{"formula": "BaSi2-type strontium digermanide", "xc": "G0W0@r2SCAN (with r2SCAN's spin-orbit coupling added)", "theoretical smallest direct gap from G0W0 with spin-orbit coupling [eV]": 1.18, "theoretical energy of the minimum direct gap above E_g in G₀W₀ with SO coupling [eV]": 0.24}
{"formula": "Bi5ClSr8", "sg": "I-4", "xc": "G0W0@r2SCAN (with r2SCAN's spin-orbit coupling added)", "theoretical smallest direct gap from G0W0 with spin-orbit coupling [eV]": 0.78, "theoretical energy of the minimum direct gap above E_g in G₀W₀ with SO coupling [eV]": 0.00}
{"formula": "gratonite (As4Pb9S15)", "xc": "G0W0@r2SCAN (with r2SCAN's spin-orbit coupling added)", "theoretical smallest direct gap from G0W0 with spin-orbit coupling [eV]": 2.23, "theoretical energy of the minimum direct gap above E_g in G₀W₀ with SO coupling [eV]": 0.19}
{"formula": "Ag2HgSiTe4", "sg": "I-42m", "xc": "G0W0@r2SCAN (with r2SCAN's spin-orbit coupling added)", "theoretical smallest direct gap from G0W0 with spin-orbit coupling [eV]": 0.43, "theoretical energy of the minimum direct gap above E_g in G₀W₀ with SO coupling [eV]": 0.00}
{"formula": "Ga3N5Sr3", "sg": "P-1", "xc": "G0W0@r2SCAN (with r2SCAN's spin-orbit coupling added)", "theoretical smallest direct gap from G0W0 with spin-orbit coupling [eV]": 2.76, "theoretical energy of the minimum direct gap above E_g in G₀W₀ with SO coupling [eV]": 0.00}
{"formula": "B2O10Rb2TeY2", "sg": "P21/c", "xc": "G0W0@r2SCAN (with r2SCAN's spin-orbit coupling added)", "theoretical smallest direct gap from G0W0 with spin-orbit coupling [eV]": 6.04, "theoretical energy of the minimum direct gap above E_g in G₀W₀ with SO coupling [eV]": 0.02}
{"formula": "AgAlCd2S2Se2", "sg": "Cm", "xc": "G0W0@r2SCAN (with r2SCAN's spin-orbit coupling added)", "theoretical smallest direct gap from G0W0 with spin-orbit coupling [eV]": 1.84, "theoretical energy of the minimum direct gap above E_g in G₀W₀ with SO coupling [eV]": 0.00}
{"formula": "Ba5Hf4S13", "sg": "I4/mmm", "xc": "G0W0@r2SCAN (with r2SCAN's spin-orbit coupling added)", "theoretical smallest direct gap from G0W0 with spin-orbit coupling [eV]": 2.03, "theoretical energy of the minimum direct gap above E_g in G₀W₀ with SO coupling [eV]": 0.32}
{"formula": "BaS3 (barium trisulfide)", "sg": "P-421m", "xc": "G0W0@r2SCAN (with r2SCAN's spin-orbit coupling added)", "theoretical smallest direct gap from G0W0 with spin-orbit coupling [eV]": 3.04, "theoretical energy of the minimum direct gap above E_g in G₀W₀ with SO coupling [eV]": 0.03}
{"formula": "ordered Hg0.25Zn0.75S", "sg": "Pmn21", "xc": "G0W0@r2SCAN (with r2SCAN's spin-orbit coupling added)", "theoretical smallest direct gap from G0W0 with spin-orbit coupling [eV]": 2.65, "theoretical energy of the minimum direct gap above E_g in G₀W₀ with SO coupling [eV]": 0.00}
{"formula": "BiNbO4", "sg": "P-1", "xc": "G0W0@r2SCAN (with r2SCAN's spin-orbit coupling added)", "theoretical smallest direct gap from G0W0 with spin-orbit coupling [eV]": 4.04, "theoretical energy of the minimum direct gap above E_g in G₀W₀ with SO coupling [eV]": 0.00}
{"formula": "MgTe2O5", "sg": "Pbcn", "xc": "G0W0@r2SCAN (with r2SCAN's spin-orbit coupling added)", "theoretical smallest direct gap from G0W0 with spin-orbit coupling [eV]": 4.04, "theoretical energy of the minimum direct gap above E_g in G₀W₀ with SO coupling [eV]": 0.00}
{"formula": "Be3Te4Zn", "sg": "P-43m", "xc": "G0W0@r2SCAN (with r2SCAN's spin-orbit coupling added)", "theoretical smallest direct gap from G0W0 with spin-orbit coupling [eV]": 2.87, "theoretical energy of the minimum direct gap above E_g in G₀W₀ with SO coupling [eV]": 0.00}
{"formula": "Cs2GeO2", "sg": "P-1", "xc": "G0W0@r2SCAN (with r2SCAN's spin-orbit coupling added)", "theoretical smallest direct gap from G0W0 with spin-orbit coupling [eV]": 3.55, "theoretical energy of the minimum direct gap above E_g in G₀W₀ with SO coupling [eV]": 0.00}
{"formula": "Bi2MgO6Sn", "sg": "R3", "xc": "G0W0@r2SCAN (with r2SCAN's spin-orbit coupling added)", "theoretical smallest direct gap from G0W0 with spin-orbit coupling [eV]": 4.40, "theoretical energy of the minimum direct gap above E_g in G₀W₀ with SO coupling [eV]": 0.27}
{"formula": "Ag2GaAlTe4", "sg": "I-4", "xc": "G0W0@r2SCAN (with r2SCAN's spin-orbit coupling added)", "theoretical smallest direct gap from G0W0 with spin-orbit coupling [eV]": 1.61, "theoretical energy of the minimum direct gap above E_g in G₀W₀ with SO coupling [eV]": 0.00}
{"formula": "Ba2Bi2Ca", "sg": "Cmc21", "xc": "G0W0@r2SCAN (with r2SCAN's spin-orbit coupling added)", "theoretical smallest direct gap from G0W0 with spin-orbit coupling [eV]": 1.40, "theoretical energy of the minimum direct gap above E_g in G₀W₀ with SO coupling [eV]": 0.06}
{"formula": "PbAl2O4 (lead aluminate)", "sg": "Ama2", "xc": "G0W0@r2SCAN (with r2SCAN's spin-orbit coupling added)", "theoretical smallest direct gap from G0W0 with spin-orbit coupling [eV]": 6.07, "theoretical energy of the minimum direct gap above E_g in G₀W₀ with SO coupling [eV]": 0.00}
{"formula": "BiBO3 (bismuth orthoborate)", "sg": "P21/c", "xc": "G0W0@r2SCAN (with r2SCAN's spin-orbit coupling added)", "theoretical smallest direct gap from G0W0 with spin-orbit coupling [eV]": 4.77, "theoretical energy of the minimum direct gap above E_g in G₀W₀ with SO coupling [eV]": 0.10}
{"formula": "CGa3N3Si", "sg": "Pm", "xc": "G0W0@r2SCAN (with r2SCAN's spin-orbit coupling added)", "theoretical smallest direct gap from G0W0 with spin-orbit coupling [eV]": 4.11, "theoretical energy of the minimum direct gap above E_g in G₀W₀ with SO coupling [eV]": 0.00}
{"formula": "RbS3YZn", "sg": "Cmcm", "xc": "G0W0@r2SCAN (with r2SCAN's spin-orbit coupling added)", "theoretical smallest direct gap from G0W0 with spin-orbit coupling [eV]": 4.51, "theoretical energy of the minimum direct gap above E_g in G₀W₀ with SO coupling [eV]": 0.09}
{"formula": "Mg2SnSiAs4", "sg": "I-4", "xc": "G0W0@r2SCAN (with r2SCAN's spin-orbit coupling added)", "theoretical smallest direct gap from G0W0 with spin-orbit coupling [eV]": 2.05, "theoretical energy of the minimum direct gap above E_g in G₀W₀ with SO coupling [eV]": 0.00}
{"formula": "AgZnGaTe3", "sg": "Cm", "xc": "G0W0@r2SCAN (with r2SCAN's spin-orbit coupling added)", "theoretical smallest direct gap from G0W0 with spin-orbit coupling [eV]": 1.00, "theoretical energy of the minimum direct gap above E_g in G₀W₀ with SO coupling [eV]": 0.00}
{"formula": "Ag2GeMgTe4", "sg": "I-42m", "xc": "G0W0@r2SCAN (with r2SCAN's spin-orbit coupling added)", "theoretical smallest direct gap from G0W0 with spin-orbit coupling [eV]": 0.66, "theoretical energy of the minimum direct gap above E_g in G₀W₀ with SO coupling [eV]": 0.00}